Calculated properties

According to HSE06, Sc_C in 3C-silicon carbide (charge state +3, Sc relaxed off-center, resembling an interstitial–vacancy pair) (remark: from a small supercell, whose images affect the defect strongly; rough, as an atom is too loosely held to be harmonic) has an on-site force constant of Sc (softest direction) of 7.5 eV/Å², an on-site force constant of Sc (intermediate direction) of 14.6 eV/Å² and an on-site force constant of Sc (stiffest direction) of 31.5 eV/Å².